Calculated properties

| Compound | Symmetry | Method | Remark | B/G ratio | Compressional wave velocity [km s⁻¹] | Transverse speed of sound [km s⁻¹] | Average sound velocity [km s⁻¹] | Debye temperature [K] | Minimum lattice thermal conductivity κ_min [W/m·K] |
|---|---|---|---|---|---|---|---|---|---|
| BaCdS2 | Pnma | r2SCAN+rVV10 | - | 2.04 | 3.97 | 2.16 | 2.41 | 242 | 0.52 |
| La3Ni7Cu2 | R-3m | r²SCAN | metallic, and in good metals electrons carry most of the heat | 3.39 | 4.40 | 2.02 | 2.28 | 274 | 0.76 |